Relaxed structures from a DFT study of SiH2I adsorbed on Co/Si-terminated CoSi(100) precovered with 3.2 Me-amd per nm²

They can include metastable forms and reference structures, such as a clean host or a free molecule. Learned potentials proposed many of the starting structures, and made any amorphous part.

A slab (C20Co64H47IN10Si65), relaxed in rev-vdW-DF2 with the first 64 atoms held:
207
Lattice="12.4992 0 0 0 12.4992 0 0 0 25" pbc="T T F"
Co 0 2.219 6
Co 6.25 2.219 6
Co 3.125 5.344 6
Co 9.374 5.344 6
Co 0 8.469 6
Co 6.25 8.469 6
Co 3.125 11.594 6
Co 9.374 11.594 6
Si 0.983 0 6.055
Si 7.232 0 6.055
Si 4.107 3.125 6.055
Si 10.357 3.125 6.055
Si 0.983 6.25 6.055
Si 7.232 6.25 6.055
Si 4.107 9.374 6.055
Si 10.357 9.374 6.055
Si 4.687 0.58 6.874
Si 10.937 0.58 6.874
Co 2.468 1.562 6.929
Co 8.718 1.562 6.929
Si 1.562 3.704 6.874
Si 7.812 3.704 6.874
Co 5.593 4.687 6.929
Co 11.842 4.687 6.929
Si 4.687 6.829 6.874
Si 10.937 6.829 6.874
Co 2.468 7.812 6.929
Co 8.718 7.812 6.929
Si 1.562 9.954 6.874
Si 7.812 9.954 6.874
Co 5.593 10.937 6.929
Co 11.842 10.937 6.929
Co 4.687 2.468 8.21
Co 10.937 2.468 8.21
Co 1.562 5.593 8.21
Co 7.812 5.593 8.21
Co 4.687 8.718 8.21
Co 10.937 8.718 8.21
Co 1.562 11.842 8.21
Co 7.812 11.842 8.21
Si 0.58 1.562 8.264
Si 6.829 1.562 8.264
Si 3.704 4.687 8.264
Si 9.954 4.687 8.264
Si 0.58 7.812 8.264
Si 6.829 7.812 8.264
Si 3.704 10.937 8.264
Si 9.954 10.937 8.264
Co 5.344 0 9.139
Co 11.594 0 9.139
Si 3.125 0.983 9.084
Si 9.374 0.983 9.084
Co 2.219 3.125 9.139
Co 8.469 3.125 9.139
Si 0 4.107 9.084
Si 6.25 4.107 9.084
Co 5.344 6.25 9.139
Co 11.594 6.25 9.139
Si 3.125 7.232 9.084
Si 9.374 7.232 9.084
Co 2.219 9.374 9.139
Co 8.469 9.374 9.139
Si 0 10.357 9.084
Si 6.25 10.357 9.084
Co 0.013 2.225 10.426
Co 6.269 2.24 10.421
Co 3.147 5.337 10.421
Co 9.391 5.34 10.427
Co 0.019 8.47 10.414
Co 6.262 8.471 10.42
Co 3.148 11.605 10.406
Co 9.387 11.607 10.425
Si 0.98 0.01 10.486
Si 7.231 0.006 10.495
Si 4.108 3.119 10.489
Si 10.36 3.109 10.507
Si 0.991 6.231 10.477
Si 7.24 6.248 10.488
Si 4.119 9.369 10.484
Si 10.352 9.372 10.481
Si 1.591 9.934 11.249
Si 4.7 0.575 11.309
Si 10.948 0.557 11.337
Si 1.592 3.666 11.33
Si 7.851 3.703 11.32
Co 5.601 4.686 11.333
Co 11.848 4.676 11.337
Si 4.716 6.798 11.328
Si 10.947 6.799 11.319
Co 2.498 7.744 11.313
Co 8.727 7.766 11.325
Si 7.797 9.932 11.29
Co 5.598 10.929 11.343
Co 2.472 1.534 11.358
Co 8.729 1.548 11.354
Co 11.84 10.914 11.362
Co 10.967 8.689 12.547
Co 1.593 11.814 12.545
Co 10.963 2.43 12.628
Co 4.715 2.478 12.592
Co 1.616 5.583 12.586
Co 7.867 5.637 12.615
Co 4.718 8.693 12.576
Co 7.825 11.828 12.589
Si 6.863 1.549 12.798
Si 3.705 4.635 12.823
Si 9.97 4.678 12.821
Si 0.59 7.737 12.776
Si 6.81 7.776 12.844
Si 3.744 10.934 12.808
Si 9.933 10.93 12.807
Si 0.586 1.483 12.878
Co 2.266 9.29 13.285
Co 8.426 9.329 13.339
Si 0.087 4.002 13.424
Si 6.365 4.018 13.408
Si 0.186 10.163 13.437
Co 5.385 12.464 13.449
Co 2.227 2.989 13.538
Co 8.497 3.055 13.508
Si 3.251 7.16 13.546
Co 11.565 12.364 13.54
Si 3.181 0.858 13.582
Si 9.379 0.882 13.643
Co 5.338 6.071 13.599
Co 11.619 6.112 13.553
Si 9.513 7.229 13.597
Si 6.282 10.325 13.641
H 11.488 12.484 15.154
N 2.669 0.54 15.338
H 2.353 9.193 15.343
Si 11.532 10.8 15.283
N 5.59 0.145 15.381
H 5.044 2.157 15.355
N 8.876 3.089 15.436
N 3.067 7.211 15.377
N 9.535 7.398 15.44
H 7.869 8.629 15.363
H 3.389 11.091 15.378
N 8.98 0.804 15.452
N 2.366 2.799 15.48
H 8.928 5.16 15.484
N 5.074 6.106 15.536
N 11.586 6.372 15.465
H 5.679 8.308 15.538
H 10.245 10.103 15.529
N 5.876 10.365 15.466
H 8.385 11.312 15.546
H 1.033 5.693 15.603
H 2.726 4.819 15.665
H 1.108 7.981 15.742
H 7.018 5.457 15.809
H 1.673 11.235 15.794
C 2.166 8.236 15.89
C 2.657 11.712 15.911
C 5.587 1.46 16.01
C 2.396 1.62 16.086
H 6.613 1.85 16.112
C 9.063 1.976 16.115
C 9.182 4.321 16.133
C 4.026 6.641 16.141
C 10.598 6.938 16.132
C 8.513 8.164 16.131
C 5.733 11.556 16.106
C 0.145 5.742 16.232
C 5.58 9.163 16.213
C 8.729 12.104 16.225
C 2.676 3.944 16.312
H 10.258 4.384 16.363
C 6.079 5.453 16.363
H 12.367 4.701 16.499
H 5.819 4.396 16.571
H 4.543 9.186 16.587
H 8.938 8.976 16.743
H 3.663 3.815 16.795
H 7.873 7.525 16.764
H 9.614 11.746 16.774
H 5.1 1.468 16.998
H 2.332 8.467 16.953
H 2.912 11.718 16.979
H 7.944 12.299 16.967
H 1.939 4.137 17.11
H 8.622 4.42 17.082
H 6.246 9.01 17.081
H 0.399 6.285 17.158
H 6.244 5.967 17.326
C 2.171 1.481 17.569
C 9.404 1.995 17.584
C 3.858 6.606 17.642
C 10.61 7.035 17.638
C 5.721 11.534 17.617
H 1.523 0.619 17.778
H 10.258 2.668 17.756
H 2.806 6.736 17.922
I 12.158 10.83 17.888
H 9.681 1.004 17.956
H 1.688 2.373 17.981
H 4.197 5.645 18.047
H 9.615 7.255 18.037
H 11.287 7.838 17.974
H 6.528 10.896 18.004
H 4.773 11.11 17.989
H 5.84 0.031 18.052
H 3.118 1.328 18.114
H 10.951 6.091 18.084
H 4.443 7.397 18.139
H 8.566 2.379 18.19

A slab (C20Co64H47IN10Si65), relaxed in rev-vdW-DF2 with the first 64 atoms held:
207
Lattice="12.4992 0 0 0 12.4992 0 0 0 25" pbc="T T F"
Co 0 2.219 6
Co 6.25 2.219 6
Co 3.125 5.344 6
Co 9.374 5.344 6
Co 0 8.469 6
Co 6.25 8.469 6
Co 3.125 11.594 6
Co 9.374 11.594 6
Si 0.983 0 6.055
Si 7.232 0 6.055
Si 4.107 3.125 6.055
Si 10.357 3.125 6.055
Si 0.983 6.25 6.055
Si 7.232 6.25 6.055
Si 4.107 9.374 6.055
Si 10.357 9.374 6.055
Si 4.687 0.58 6.874
Si 10.937 0.58 6.874
Co 2.468 1.562 6.929
Co 8.718 1.562 6.929
Si 1.562 3.704 6.874
Si 7.812 3.704 6.874
Co 5.593 4.687 6.929
Co 11.842 4.687 6.929
Si 4.687 6.829 6.874
Si 10.937 6.829 6.874
Co 2.468 7.812 6.929
Co 8.718 7.812 6.929
Si 1.562 9.954 6.874
Si 7.812 9.954 6.874
Co 5.593 10.937 6.929
Co 11.842 10.937 6.929
Co 4.687 2.468 8.21
Co 10.937 2.468 8.21
Co 1.562 5.593 8.21
Co 7.812 5.593 8.21
Co 4.687 8.718 8.21
Co 10.937 8.718 8.21
Co 1.562 11.842 8.21
Co 7.812 11.842 8.21
Si 0.58 1.562 8.264
Si 6.829 1.562 8.264
Si 3.704 4.687 8.264
Si 9.954 4.687 8.264
Si 0.58 7.812 8.264
Si 6.829 7.812 8.264
Si 3.704 10.937 8.264
Si 9.954 10.937 8.264
Co 5.344 0 9.139
Co 11.594 0 9.139
Si 3.125 0.983 9.084
Si 9.374 0.983 9.084
Co 2.219 3.125 9.139
Co 8.469 3.125 9.139
Si 0 4.107 9.084
Si 6.25 4.107 9.084
Co 5.344 6.25 9.139
Co 11.594 6.25 9.139
Si 3.125 7.232 9.084
Si 9.374 7.232 9.084
Co 2.219 9.374 9.139
Co 8.469 9.374 9.139
Si 0 10.357 9.084
Si 6.25 10.357 9.084
Co 0.022 2.233 10.427
Co 6.265 2.232 10.419
Co 3.136 5.331 10.422
Co 9.395 5.347 10.426
Co 0.013 8.463 10.422
Co 6.263 8.473 10.42
Co 3.141 11.602 10.411
Co 9.393 11.607 10.417
Si 7.236 -0.001 10.49
Si 4.105 3.119 10.494
Si 10.364 3.116 10.495
Si 0.985 6.228 10.489
Si 7.238 6.249 10.484
Si 4.112 9.37 10.479
Si 10.358 9.373 10.485
Si 0.982 12.495 10.49
Si 4.701 0.571 11.305
Si 10.96 0.551 11.331
Co 8.737 1.54 11.344
Si 1.604 3.674 11.348
Si 7.842 3.69 11.314
Co 5.591 4.676 11.32
Co 11.852 4.68 11.347
Si 4.705 6.8 11.313
Si 10.962 6.805 11.326
Co 2.479 7.754 11.297
Co 8.733 7.772 11.331
Si 1.558 9.905 11.295
Si 7.808 9.942 11.286
Co 5.605 10.922 11.336
Co 11.849 10.91 11.341
Co 2.477 1.533 11.361
Co 4.717 2.479 12.599
Co 10.968 2.452 12.606
Co 1.611 5.593 12.624
Co 7.857 5.611 12.586
Co 4.72 8.704 12.569
Co 10.965 8.707 12.573
Co 1.597 11.779 12.559
Co 7.851 11.832 12.58
Si 0.605 1.506 12.805
Si 6.858 1.542 12.771
Si 9.955 4.651 12.818
Si 0.568 7.781 12.837
Si 6.822 7.793 12.826
Si 3.737 10.916 12.773
Si 9.985 10.926 12.833
Si 3.718 4.622 12.886
Co 8.435 9.34 13.333
Si 0.086 4.009 13.444
Si 6.342 4.047 13.424
Si 3.227 7.164 13.438
Co 2.249 9.271 13.369
Co 5.406 12.451 13.43
Co 8.479 3.011 13.509
Si 9.486 7.201 13.531
Co 11.657 12.391 13.49
Si 3.198 0.828 13.58
Si 9.441 0.872 13.611
Co 2.223 2.968 13.6
Co 5.368 6.108 13.552
Co 11.579 6.104 13.578
Si 0.083 10.263 13.626
Si 6.293 10.313 13.619
H 3.361 10.971 15.213
N 2.783 0.472 15.35
N 9.333 7.321 15.339
H 8.444 9.245 15.29
N 5.667 0.102 15.362
N 9.034 0.676 15.41
H 11.359 2 15.414
N 8.653 2.943 15.431
H 5.383 8.283 15.448
N 5.846 10.311 15.415
H 9.603 11.171 15.413
N 11.912 12.479 15.414
H 4.839 2.013 15.536
H 8.403 5.014 15.539
N 11.351 6.274 15.5
N 12.37 10.215 15.47
N 2.385 2.724 15.557
H 0.322 8.189 15.55
H 6.576 1.971 15.688
Si 4.966 5.713 15.72
H 0.834 5.786 15.764
H 7.356 7.884 15.777
H 2.343 4.767 15.918
C 8.374 8.275 15.856
C 2.877 11.646 15.929
C 5.664 1.427 15.96
C 11.802 1.267 16.1
C 2.544 1.539 16.13
C 8.777 1.808 16.101
H 4.887 4.272 16.14
C 10.308 6.805 16.109
C 5.324 9.149 16.119
H 1.885 11.234 16.133
C 12.182 11.395 16.12
C 5.813 11.507 16.074
C 9.111 11.889 16.081
C 8.408 4.147 16.207
C 0.301 9.048 16.229
C 12.399 5.715 16.324
H 3.693 6.322 16.27
H 8.111 11.493 16.303
H 0.293 1.649 16.378
H 4.254 9.274 16.374
C 2.302 3.838 16.485
H 12.199 4.648 16.526
H 7.428 4.112 16.713
H 1.317 9.167 16.652
H 8.57 8.547 16.904
H 3.467 11.636 16.852
H 11.181 1.219 17.007
H 9.177 4.301 16.984
H 5.868 8.915 17.044
H 9.692 11.935 17.013
H 5.562 1.421 17.055
H 1.366 3.813 17.068
H 12.108 8.82 17.053
H 3.142 3.852 17.196
H 0.04 6.24 17.283
C 2.519 1.397 17.634
C 8.629 1.795 17.602
C 10.142 6.814 17.609
C 12.273 11.384 17.628
C 5.938 11.464 17.583
H 2.337 0.366 17.949
H 7.742 2.368 17.905
H 9.077 6.775 17.874
H 6.718 10.746 17.876
H 8.546 0.782 18.006
H 0.698 10.896 17.97
H 6.19 12.438 18.012
H 3.483 1.722 18.059
H 1.746 2.032 18.085
H 9.494 2.286 18.079
H 10.63 5.944 18.064
I 6.129 6.239 18.111
H 10.58 7.715 18.07
H 11.438 10.802 18.052
H 5.006 11.113 18.055
H 12.242 12.39 18.056

A slab (C20Co64H47IN10Si65), relaxed in rev-vdW-DF2 with the first 64 atoms held:
207
Lattice="12.4992 0 0 0 12.4992 0 0 0 25" pbc="T T F"
Co 0 2.219 6
Co 6.25 2.219 6
Co 3.125 5.344 6
Co 9.374 5.344 6
Co 0 8.469 6
Co 6.25 8.469 6
Co 3.125 11.594 6
Co 9.374 11.594 6
Si 0.983 0 6.055
Si 7.232 0 6.055
Si 4.107 3.125 6.055
Si 10.357 3.125 6.055
Si 0.983 6.25 6.055
Si 7.232 6.25 6.055
Si 4.107 9.374 6.055
Si 10.357 9.374 6.055
Si 4.687 0.58 6.874
Si 10.937 0.58 6.874
Co 2.468 1.562 6.929
Co 8.718 1.562 6.929
Si 1.562 3.704 6.874
Si 7.812 3.704 6.874
Co 5.593 4.687 6.929
Co 11.842 4.687 6.929
Si 4.687 6.829 6.874
Si 10.937 6.829 6.874
Co 2.468 7.812 6.929
Co 8.718 7.812 6.929
Si 1.562 9.954 6.874
Si 7.812 9.954 6.874
Co 5.593 10.937 6.929
Co 11.842 10.937 6.929
Co 4.687 2.468 8.21
Co 10.937 2.468 8.21
Co 1.562 5.593 8.21
Co 7.812 5.593 8.21
Co 4.687 8.718 8.21
Co 10.937 8.718 8.21
Co 1.562 11.842 8.21
Co 7.812 11.842 8.21
Si 0.58 1.562 8.264
Si 6.829 1.562 8.264
Si 3.704 4.687 8.264
Si 9.954 4.687 8.264
Si 0.58 7.812 8.264
Si 6.829 7.812 8.264
Si 3.704 10.937 8.264
Si 9.954 10.937 8.264
Co 5.344 0 9.139
Co 11.594 0 9.139
Si 3.125 0.983 9.084
Si 9.374 0.983 9.084
Co 2.219 3.125 9.139
Co 8.469 3.125 9.139
Si 0 4.107 9.084
Si 6.25 4.107 9.084
Co 5.344 6.25 9.139
Co 11.594 6.25 9.139
Si 3.125 7.232 9.084
Si 9.374 7.232 9.084
Co 2.219 9.374 9.139
Co 8.469 9.374 9.139
Si 0 10.357 9.084
Si 6.25 10.357 9.084
Co 0.023 2.233 10.428
Co 6.264 2.233 10.419
Co 3.136 5.33 10.422
Co 9.392 5.347 10.427
Co 0.011 8.462 10.422
Co 6.263 8.473 10.419
Co 3.142 11.601 10.411
Co 9.395 11.608 10.416
Si 7.237 0.002 10.488
Si 4.105 3.119 10.495
Si 10.363 3.116 10.494
Si 0.983 6.228 10.49
Si 7.238 6.25 10.488
Si 4.112 9.369 10.479
Si 10.358 9.371 10.486
Si 0.983 12.494 10.489
Si 4.701 0.57 11.305
Si 10.963 0.553 11.329
Co 8.737 1.542 11.343
Si 1.606 3.673 11.348
Si 7.841 3.694 11.315
Co 5.592 4.676 11.319
Co 11.852 4.679 11.345
Si 4.706 6.8 11.313
Si 10.954 6.804 11.333
Co 2.479 7.752 11.298
Co 8.733 7.773 11.329
Si 1.558 9.903 11.295
Si 7.807 9.942 11.28
Co 5.606 10.921 11.334
Co 11.851 10.91 11.338
Co 2.477 1.533 11.364
Co 4.716 2.477 12.6
Co 10.969 2.452 12.604
Co 1.611 5.591 12.626
Co 7.858 5.618 12.594
Co 4.726 8.705 12.57
Co 10.966 8.707 12.575
Co 1.598 11.775 12.559
Co 7.855 11.833 12.574
Si 0.606 1.504 12.807
Si 6.857 1.542 12.769
Si 9.95 4.655 12.815
Si 0.565 7.777 12.839
Si 6.83 7.796 12.838
Si 3.738 10.913 12.771
Si 9.991 10.934 12.824
Si 3.716 4.618 12.888
Co 8.444 9.351 13.323
Si 0.087 4.004 13.436
Si 6.342 4.049 13.422
Si 3.232 7.165 13.439
Co 2.25 9.268 13.369
Co 5.406 12.448 13.43
Co 8.477 3.015 13.507
Co 5.366 6.108 13.545
Co 11.659 12.39 13.49
Si 3.196 0.82 13.582
Si 9.443 0.877 13.605
Co 2.223 2.962 13.612
Co 11.571 6.097 13.575
Si 9.48 7.236 13.573
Si 0.081 10.258 13.623
Si 6.305 10.32 13.611
H 8.01 8.934 15.249
H 3.403 10.954 15.216
N 2.778 0.445 15.349
N 5.659 0.089 15.363
N 9.026 0.674 15.399
H 11.361 1.992 15.419
N 8.64 2.939 15.43
N 9.369 7.338 15.39
N 5.882 10.304 15.41
H 9.571 11.162 15.383
N 11.907 12.47 15.415
H 4.816 1.997 15.542
N 11.35 6.2 15.498
H 0.257 8.165 15.547
H 5.734 8.226 15.49
N 12.354 10.203 15.466
N 2.38 2.697 15.574
H 8.39 5.011 15.554
H 6.555 1.966 15.659
H 0.826 5.684 15.743
Si 4.945 5.706 15.704
C 2.875 11.613 15.917
C 5.652 1.418 15.953
H 2.366 4.737 15.966
C 8.584 8.385 16.03
C 11.793 1.254 16.108
C 2.536 1.506 16.137
C 8.759 1.8 16.094
H 4.865 4.262 16.113
C 10.331 6.745 16.128
C 5.466 9.097 16.103
H 1.883 11.178 16.074
C 12.171 11.382 16.119
C 5.808 11.494 16.075
C 9.097 11.883 16.061
C 8.372 4.136 16.21
H 3.667 6.311 16.245
C 0.264 9.027 16.223
H 4.366 9.063 16.236
C 12.39 5.594 16.299
H 8.096 11.496 16.291
H 0.282 1.631 16.401
C 2.319 3.801 16.519
H 12.184 4.519 16.45
H 9.232 9.118 16.54
H 1.286 9.123 16.638
H 7.374 4.097 16.681
H 7.847 7.981 16.741
H 3.427 11.603 16.863
H 11.16 1.203 17.006
H 9.112 4.278 17.017
H 9.689 11.918 16.988
H 5.577 1.423 17.05
H 1.391 3.781 17.114
H 12.072 8.818 17.053
H 5.935 8.98 17.087
H 3.168 3.796 17.22
H 0.032 6.074 17.282
C 2.509 1.349 17.64
C 8.592 1.771 17.593
C 10.178 6.736 17.629
C 5.895 11.446 17.585
C 12.266 11.369 17.626
H 2.302 0.32 17.944
H 7.721 2.368 17.895
H 9.116 6.768 17.902
H 6.761 10.843 17.899
H 8.469 0.754 17.978
H 0.691 10.876 17.962
H 5.01 10.956 18.018
H 5.989 12.437 18.035
H 3.483 1.644 18.067
H 1.754 1.999 18.099
H 9.468 2.222 18.089
H 10.613 5.831 18.068
I 6.08 6.21 18.113
H 10.676 7.602 18.098
H 11.43 10.791 18.054
H 12.241 12.374 18.055

A slab (C20Co64H47IN10Si65), relaxed in rev-vdW-DF2 with the first 64 atoms held:
207
Lattice="12.4992 0 0 0 12.4992 0 0 0 25" pbc="T T F"
Co 0 2.219 6
Co 6.25 2.219 6
Co 3.125 5.344 6
Co 9.374 5.344 6
Co 0 8.469 6
Co 6.25 8.469 6
Co 3.125 11.594 6
Co 9.374 11.594 6
Si 0.983 0 6.055
Si 7.232 0 6.055
Si 4.107 3.125 6.055
Si 10.357 3.125 6.055
Si 0.983 6.25 6.055
Si 7.232 6.25 6.055
Si 4.107 9.374 6.055
Si 10.357 9.374 6.055
Si 4.687 0.58 6.874
Si 10.937 0.58 6.874
Co 2.468 1.562 6.929
Co 8.718 1.562 6.929
Si 1.562 3.704 6.874
Si 7.812 3.704 6.874
Co 5.593 4.687 6.929
Co 11.842 4.687 6.929
Si 4.687 6.829 6.874
Si 10.937 6.829 6.874
Co 2.468 7.812 6.929
Co 8.718 7.812 6.929
Si 1.562 9.954 6.874
Si 7.812 9.954 6.874
Co 5.593 10.937 6.929
Co 11.842 10.937 6.929
Co 4.687 2.468 8.21
Co 10.937 2.468 8.21
Co 1.562 5.593 8.21
Co 7.812 5.593 8.21
Co 4.687 8.718 8.21
Co 10.937 8.718 8.21
Co 1.562 11.842 8.21
Co 7.812 11.842 8.21
Si 0.58 1.562 8.264
Si 6.829 1.562 8.264
Si 3.704 4.687 8.264
Si 9.954 4.687 8.264
Si 0.58 7.812 8.264
Si 6.829 7.812 8.264
Si 3.704 10.937 8.264
Si 9.954 10.937 8.264
Co 5.344 0 9.139
Co 11.594 0 9.139
Si 3.125 0.983 9.084
Si 9.374 0.983 9.084
Co 2.219 3.125 9.139
Co 8.469 3.125 9.139
Si 0 4.107 9.084
Si 6.25 4.107 9.084
Co 5.344 6.25 9.139
Co 11.594 6.25 9.139
Si 3.125 7.232 9.084
Si 9.374 7.232 9.084
Co 2.219 9.374 9.139
Co 8.469 9.374 9.139
Si 0 10.357 9.084
Si 6.25 10.357 9.084
Co 0.013 2.224 10.426
Co 6.269 2.24 10.421
Co 3.147 5.337 10.421
Co 9.391 5.34 10.427
Co 0.019 8.47 10.414
Co 6.262 8.471 10.42
Co 3.148 11.604 10.406
Co 9.387 11.607 10.425
Si 0.98 0.01 10.486
Si 7.231 0.006 10.495
Si 4.108 3.118 10.489
Si 10.36 3.109 10.507
Si 0.991 6.231 10.477
Si 7.24 6.248 10.489
Si 4.119 9.369 10.484
Si 10.352 9.372 10.481
Si 1.591 9.934 11.249
Si 4.7 0.575 11.309
Si 10.948 0.557 11.337
Si 1.592 3.665 11.33
Si 7.851 3.703 11.32
Co 5.601 4.686 11.333
Co 11.848 4.676 11.337
Si 4.716 6.798 11.328
Si 10.947 6.798 11.319
Co 2.498 7.744 11.313
Co 8.727 7.766 11.325
Si 7.797 9.932 11.29
Co 5.598 10.929 11.343
Co 2.473 1.534 11.358
Co 8.729 1.548 11.354
Co 11.84 10.914 11.362
Co 10.967 8.689 12.547
Co 1.593 11.814 12.545
Co 10.963 2.43 12.628
Co 4.715 2.478 12.592
Co 1.616 5.583 12.586
Co 7.867 5.638 12.615
Co 4.718 8.693 12.576
Co 7.825 11.828 12.589
Si 6.863 1.548 12.799
Si 3.705 4.635 12.822
Si 9.97 4.677 12.821
Si 0.59 7.737 12.776
Si 6.81 7.775 12.844
Si 3.744 10.934 12.808
Si 9.933 10.93 12.808
Si 0.586 1.482 12.877
Co 2.266 9.289 13.285
Co 8.426 9.328 13.34
Si 0.087 4.001 13.423
Si 6.365 4.018 13.409
Si 0.186 10.163 13.438
Co 5.385 12.463 13.449
Co 2.227 2.988 13.538
Co 8.497 3.055 13.508
Si 3.25 7.16 13.546
Co 11.565 12.364 13.54
Si 3.181 0.858 13.582
Si 9.379 0.882 13.643
Co 5.338 6.071 13.599
Co 11.62 6.111 13.552
Si 9.514 7.228 13.599
Si 6.282 10.325 13.641
H 11.487 12.485 15.153
N 2.669 0.541 15.339
H 2.352 9.193 15.344
Si 11.532 10.802 15.283
N 5.591 0.144 15.381
H 5.047 2.156 15.354
N 8.875 3.09 15.436
N 3.067 7.211 15.377
N 9.539 7.397 15.442
H 7.87 8.624 15.367
H 3.388 11.091 15.379
N 8.98 0.805 15.452
N 2.369 2.799 15.479
H 8.928 5.16 15.482
N 5.075 6.108 15.535
N 11.589 6.369 15.464
H 5.684 8.307 15.54
H 10.247 10.101 15.531
N 5.877 10.364 15.466
H 8.386 11.313 15.546
H 1.036 5.687 15.599
H 2.731 4.819 15.663
H 1.107 7.979 15.74
H 7.023 5.47 15.809
H 1.673 11.236 15.799
C 2.165 8.234 15.89
C 2.658 11.712 15.912
C 5.587 1.459 16.01
C 2.397 1.621 16.086
H 6.614 1.848 16.116
C 9.061 1.977 16.115
C 9.181 4.322 16.132
C 4.026 6.642 16.141
C 10.602 6.937 16.133
C 8.518 8.163 16.135
C 5.733 11.555 16.106
C 0.148 5.737 16.229
C 5.582 9.162 16.214
C 8.729 12.104 16.225
C 2.682 3.945 16.311
H 10.257 4.385 16.363
C 6.083 5.46 16.363
H 12.369 4.696 16.495
H 5.83 4.401 16.569
H 4.545 9.184 16.587
H 8.945 8.978 16.743
H 3.67 3.815 16.791
H 7.883 7.525 16.773
H 9.616 11.747 16.774
H 5.097 1.468 16.997
H 2.328 8.464 16.953
H 2.915 11.719 16.98
H 7.945 12.297 16.967
H 1.947 4.138 17.11
H 8.621 4.422 17.081
H 6.248 9.011 17.083
H 0.405 6.278 17.156
H 6.244 5.974 17.327
C 2.171 1.484 17.569
C 9.403 1.996 17.584
C 3.859 6.607 17.642
C 10.618 7.034 17.638
C 5.721 11.533 17.617
H 1.526 0.621 17.78
H 10.264 2.662 17.753
H 2.807 6.734 17.922
I 12.157 10.832 17.887
H 9.671 1.004 17.959
H 1.687 2.376 17.979
H 4.2 5.647 18.047
H 9.624 7.256 18.039
H 11.297 7.836 17.972
H 6.53 10.897 18.004
H 4.775 11.106 17.989
H 5.837 0.03 18.052
H 3.119 1.334 18.115
H 10.959 6.09 18.085
H 4.443 7.399 18.139
H 8.569 2.391 18.189
